Calculated properties

* InAlP2 (P-4m2) with Cd on 3.12% of the Al sites (3.4×10²⁰ cm⁻³), ordered alloy, periodic array of neutral dopants, at the undoped r2SCAN lattice, no spin-orbit coupling: TASK on r2SCAN geometries (remark: the same calculation in HSE06 missed its lab check) hole effective mass from the plasma frequency (undoped host in jellium, same p) 0.581 mₑ, unscreened intraband plasma energy ħω_p of the undoped host cell charged with an equal number of holes in jellium 0.898 eV
* AlSb (F-43m) with Si on 1.56% of the Sb sites (2.7×10²⁰ cm⁻³), periodic array of neutral dopants, at the undoped r2SCAN+rVV10 lattice, no spin-orbit coupling: LAK on r2SCAN geometries (remark: the same calculation in HSE06 missed its lab check) rigid-band optical mass of the undoped host at the same hole density 0.405 mₑ, bare plasma energy for the same number of holes in the rigid bands of the undoped host 0.954 eV
* W-doped cubic SrTiO3 (Pm-3m) with 3.7% of the Ti sites substituted (6.2×10²⁰ cm⁻³), periodic array of neutral dopants, at the undoped r2SCAN lattice, no spin-orbit coupling: TASK on r2SCAN geometries (remark: the same calculation in HSE06 missed its lab check) optical mass m_opt of the unperturbed host bands filled to the same electron concentration 0.774 mₑ, unscreened plasma frequency ħω_p (rigid-band model of the undoped host, same electron density) 1.49 eV
* AlP (F-43m) with S on 1.56% of the P sites (3.8×10²⁰ cm⁻³), periodic array of neutral dopants, at the undoped r2SCAN lattice, no spin-orbit coupling: TASK on r2SCAN geometries (remark: the same calculation in HSE06 missed its lab check) optical mass m_opt of the unperturbed host bands filled to the same electron concentration 0.374 mₑ, unscreened plasma frequency ħω_p (rigid-band model of the undoped host, same electron density) 1.18 eV
* Sb-doped Si3Ge (P-4m2, 0.521% of Si sites substituted, 1.9×10²⁰ cm⁻³), ordered alloy, periodic array of neutral dopants, site beside 2 Si and 2 Ge, at the undoped r2SCAN lattice, site symmetry mm2, no spin-orbit coupling: TASK on r2SCAN geometries (remark: the same calculation in HSE06 missed its lab check; another form is close in energy, and other methods may prefer it) optical mass m_opt of the unperturbed host bands filled to the same electron concentration 0.446 mₑ, unscreened plasma frequency ħω_p (rigid-band model of the undoped host, same electron density) 0.763 eV
* Ge-doped BP (F-43m, 3.12% of B sites substituted, 1.3×10²¹ cm⁻³), periodic array of neutral dopants, at the undoped r2SCAN lattice, no spin-orbit coupling: HSE06 on r2SCAN geometries (remark: this method missed its lab check) optical mass m_opt of the unperturbed host bands filled to the same electron concentration 0.410 mₑ, unscreened plasma frequency ħω_p (rigid-band model of the undoped host, same electron density) 2.12 eV
* hexagonal 2H-WSe2 (P63/mmc) with Se sites 2.08% occupied by Cl (6.7×10²⁰ dopants/cm³), bulk layered crystal, periodic array of neutral dopants, at the undoped r2SCAN+rVV10 lattice, no spin-orbit coupling: LAK on r2SCAN+rVV10 geometries (remark: the same calculation in HSE06 missed its lab check; the sampled k-points may miss some valleys) optical effective mass of the undoped host with the same number of electrons added in a jellium background 0.567 mₑ, unscreened plasma frequency of the undoped host with the same number of electrons in a jellium background 1.28 eV
* SiGe (F-43m) with Zn on 1.56% of the Ge sites (3.7×10²⁰ cm⁻³), ordered alloy, periodic array of neutral dopants, at the undoped r2SCAN lattice, no spin-orbit coupling: DFT-r2SCAN (remark: the same calculation in HSE06 missed its lab check) rigid-band optical mass of the undoped host at the same hole density 0.317 mₑ, bare plasma energy for the same number of holes in the rigid bands of the undoped host 1.78 eV